Computed values

When RuO4 adsorbed on a full inhibitor layer of acetic acid (bound by AcOH + OH* → C2H3O2* + H2O; 3.4 per nm²), less one molecule per cell, on amorphous SiO<sub>2</sub> surface with an OH density of 4.1 nm⁻² (A = 1.45 nm² per cell) is calculated with transition-state theory on optB88-vdW//r2SCAN+rVV10 (remark: not checked against measurements; one patch of a glass that a learned potential made; the slab has a lower form; with estimated vibrations), the Arrhenius activation energy of molecular desorption (250 °C) is 0.45 eV, the log10 of the rate constant of molecular desorption in s⁻¹ (150 °C) is 10.1, the log10 of the rate constant of molecular desorption in s⁻¹ (250 °C) is 11.1 and the log10 of the rate constant of molecular desorption in s⁻¹ (350 °C) is 11.8.